compound; symmetry; system; experiment; method; remark; result
trigonal C4NbSiTi2; P3m1, trigonal; -; -; r²SCAN+D3(BJ); -; formation energy -0.2 eV per atom
triclinic K2S3SeSiSr; P1, triclinic; -; -; TASK; -; computed band gap 4.5 eV
tetragonal Ca2Ga3SiY6; I4mm, tetragonal; -; -; r2SCAN; -; formation energy -0.4 eV per atom
monoclinic Cd2K2OSe2; C2/m, monoclinic; -; -; evGW@r²SCAN; -; computed band gap 2.9 eV
Mg2CdZnO4; P-4m2; +3% biaxial strain in the (001) plane; -; MACE-MPA-0 (machine-learned potential); -; volume 13 Å³ per atom
Tl2Ga2AlAs5; I-4m2; -; -; PET-OMAD-S (machine-learned potential); -; "elastic constant C44 34.32 GPa; Poisson's ratio (Hill average) 0.301; longitudinal speed of sound in a polycrystal 3.829 km/s; transverse speed of sound in a polycrystal 2.041 km/s; elastic Debye temperature 230.5 K"
tetragonal In2SbTe; P4/mmm, tetragonal; -; -; HSE06; doubtful: it includes the strain energy of another functional's geometry; formation energy -0.2 eV per atom
orthorhombic C4MoTa2V; Pmm2, orthorhombic; -; -; optPBE-vdW; -; density of states within about 0.2 eV of the Fermi level 0.814 states/eV per atom
tetragonal CaLi2Pt; P4/mmm, tetragonal; -; -; optPBE-vdW; -; "elastic constant C33 49.54 GPa; elastic constant C44 15.13 GPa; Drude plasma energy (mean over directions) 4.022 eV; Drude plasma energy (in the basal plane) 3.607 eV; Drude plasma energy (along c) 4.743 eV; resistivity times mean free path, ρλ (mean over directions) 20.93 10⁻¹⁶ Ω m²"
orthorhombic Ga4Sr3; Immm, orthorhombic; -; -; WC; -; lowest optical phonon at the zone centre (negative if imaginary) 54.43 cm⁻¹
monoclinic AgTe2Y; P2/m, monoclinic; -; -; r2SCAN; -; lowest optical phonon at the zone centre (negative if imaginary) 35.88 cm⁻¹
trigonal CsP2RbZn2; P-3m1, trigonal; -; -; PBEsol; doubtful; static dielectric constant 13
wurtzite magnesium selenide; -; under biaxial strain of -1% in the (0001) plane; -; r2SCAN; -; "energy relative to the unstrained cell 1.402 meV/atom; mean in-plane stress, positive in tension -0.865 GPa"
tetragonal CrTa5; P4/mmm, tetragonal; -; -; r2SCAN; -; "lattice constant a 3.208 Å; lattice constant c 9.880 Å; density 15.62 g/cm³; mean distance to the nearest neighbour 2.771 Å"
orthorhombic CoW; Pmma, orthorhombic; +1.5% biaxial (001) strain at constant perpendicular cell length; -; r2SCAN; -; "mean distance to the nearest neighbour 2.587 Å; shortest distance from W to its first shell of neighbours 2.587 Å; longest distance from W to its first shell of neighbours 2.755 Å"
alpha-MgH2; P42/mnm; at 3 GPa; -; TM; -; computed smallest direct gap 5.016 eV
α-cristobalite silica; -; -; a = 4.97, c = 6.93 Å (α-cristobalite, 298 K), density 2.26 g/cm³ (cristobalite, X-ray density, phase in fly ash sintered at 1200 C, X-ray diffraction); HSE06; -; "lattice constant a 5.066 Å; lattice constant c 7.083 Å; density 2.195 g/cm³; mean distance to the nearest neighbour 1.609 Å; shortest distance from Si to its first shell of neighbours 1.609 Å; longest distance from Si to its first shell of neighbours 1.609 Å"
Au5Se; P-62m; -; -; MACE-MPA-0 (machine-learned potential); -; bulk modulus 117 GPa
orthorhombic GeNi4Si; Imma, orthorhombic; -; -; r2SCAN; -; volume 12 Å³ per atom
orthorhombic F3H2P; Cmcm, orthorhombic; at a pressure of 2 GPa; -; optPBE-vdW; -; lowest optical phonon at the zone centre (negative if imaginary) -46.20 cm⁻¹
orthorhombic Au3Ru; Cmmm, orthorhombic; fixed RuRh3 cell; -; PBEsol; -; phonon-limited resistivity at 300 K 9 μΩ cm
hexagonal ZnZr2; P6_3/mmc, hexagonal; -; -; r2SCAN; -; "density of states within about 0.2 eV of the Fermi level 1.413 states/eV per atom; Drude plasma energy (mean over directions) 3.545 eV; Drude plasma energy (in the basal plane) 3.585 eV; Drude plasma energy (along c) 3.462 eV; resistivity times mean free path, ρλ (mean over directions) 11.15 10⁻¹⁶ Ω m²; resistivity times mean free path, ρλ (in the basal plane) 11.07 10⁻¹⁶ Ω m²"
monoclinic Ca2PbSn3Te6; C2, monoclinic; -; -; HSEsol; -; computed band gap 1.1 eV
monoclinic Cl2Cs; C2/m, monoclinic; -; -; HSE06; without LO-TO splitting; highest zone-center phonon 429 cm⁻¹
monoclinic H4Li4O3S; Pm, monoclinic; -; -; r2SCAN; -; "hole mass (harmonic mean over directions) 1.236 m_e; highest zone-centre vibration of the computed cell 3722 cm⁻¹"
monoclinic BaCaSn2Te4; P2/m, monoclinic; -; -; HSE06; -; electron effective mass 0.22 electron masses
hexagonal AuHg4Zr; P6/mmm, hexagonal; -; -; PBEsol; -; volume 20 Å³ per atom
tetragonal GeRu6Si3Zn2; I4mm, tetragonal; -; -; PBEsol; -; "transverse speed of sound in a polycrystal 3.177 km/s; elastic Debye temperature 452.6 K"
ZrNbGa4; F-43m; -; -; SCAN+rVV10; -; density of states within about 0.4 eV of the Fermi level 0.337 states/eV per atom
monoclinic BeHgS2Se2Zn2; P2, monoclinic; strained +4.5% in shear between [001] and [010]; -; GW (G₀W₀@HSE06); -; computed smallest direct gap 2.416 eV
tetragonal Ir2ZnZr; P4/mmm, tetragonal; +1.5% biaxial (110) strain at constant perpendicular cell length; -; HSE06; -; computed band gap 0.0 eV
Mo2CuAl; P4/mmm; -; -; r2SCAN; without LO-TO splitting; highest zone-center phonon 348 cm⁻¹